crystal & space group & system & lab value & functional & result \\
\hline
PrRh2Zn4 & P42/mnm & - & - & r²SCAN & ρ 8.58 g/cm^3; energy above the convex hull of competing phases 4 meV atom⁻¹; electronic density of states at the Fermi level N(E_F) 0.39 per eV per atom \\
NdDyC₄ (neodymium dysprosium carbide) & C2/m & - & - & r²SCAN & ρ 6.63 g/cm^3; energy above the convex hull of competing phases 30 meV atom⁻¹; electronic density of states at the Fermi level N(E_F) 0.26 per eV per atom \\
Ba2Cu2Ga & R-3m & - & - & r²SCAN & ρ 5.10 g/cm^3; energy above the convex hull of competing phases 29 meV atom⁻¹; cohesive energy 3.13 eV per atom; electronic density of states at the Fermi level N(E_F) 0.57 per eV per atom \\
Ca4MgO5 & I4 & - & - & r²SCAN+rVV10 & ρ 3.42 g/cm^3; energy above the convex hull of competing phases 67 meV atom⁻¹; cohesive energy 5.65 eV per atom \\
ZrNiAl intermetallic & P6̄2m & - & - & r²SCAN+rVV10 & ρ 6.22 g/cm^3; energy above the convex hull of competing phases -60 meV atom⁻¹; cohesive energy 5.55 eV per atom; electronic density of states at the Fermi level N(E_F) 0.34 per eV per atom \\
AgAsO3 & R-3 & - & - & r²SCAN & ρ 6.43 g/cm^3; energy above the convex hull of competing phases -19 meV atom⁻¹; cohesive energy 3.84 eV per atom \\
Sc₃GaN (scandium gallium nitride) & Pm3̄m & - & - & PBEsol & ρ 4.45 g/cm^3; energy above the convex hull of competing phases -99 meV atom⁻¹; electronic density of states at the Fermi level N(E_F) 0.42 per eV per atom \\
As1 Cu1 In2 Te2 & Imm2 & - & - & r²SCAN+rVV10 & ρ 5.87 g/cm^3; energy above the convex hull of competing phases 58 meV atom⁻¹; cohesive energy 3.20 eV per atom \\
Tm₂V₃Ge₄ (thulium vanadium germanide) & Pnma & - & - & r²SCAN & ρ 8.44 g/cm^3; energy above the convex hull of competing phases 7 meV atom⁻¹; electronic density of states at the Fermi level N(E_F) 0.34 per eV per atom \\
NiSn intermetallic & Pmmn & - & - & r²SCAN & ρ 8.89 g/cm^3; energy above the convex hull of competing phases 214 meV atom⁻¹; cohesive energy 3.95 eV per atom; electronic density of states at the Fermi level N(E_F) 0.37 per eV per atom \\
LuAgSn intermetallic & P6̄2m & - & - & r²SCAN & ρ 9.83 g/cm^3; energy above the convex hull of competing phases 15 meV atom⁻¹; cohesive energy 4.00 eV per atom; electronic density of states at the Fermi level N(E_F) 0.13 per eV per atom \\
cubic MgZrF₆ & - & - & - & r²SCAN & ρ 3.00 g/cm^3; energy above the convex hull of competing phases -2 meV atom⁻¹; cohesive energy 5.55 eV per atom \\
Ag2 I1 N1 O3 & P2₁2₁2₁ & - & - & r²SCAN & ρ 5.52 g/cm^3; energy above the convex hull of competing phases -3 meV atom⁻¹; cohesive energy 3.21 eV per atom \\
Bi8 Ge7 Mg1 Se20 & Cm & spin polarization neglected & - & r²SCAN+rVV10 & ρ 6.69 g/cm^3; cohesive energy 3.29 eV per atom \\
trigonal Ti₂C & R3̄m & - & - & r²SCAN & ρ 4.52 g/cm^3; energy above the convex hull of competing phases 20 meV atom⁻¹; cohesive energy 6.39 eV per atom; electronic density of states at the Fermi level N(E_F) 0.67 per eV per atom \\
stannite-type Cu₂ZnSiTe₄ & - & - & density = 5.77 g/cm³ (stannite, 300 K, X-ray) & r²SCAN+rVV10 & ρ 5.80 g/cm^3; energy above the convex hull of competing phases 11 meV atom⁻¹; cohesive energy 3.30 eV per atom \\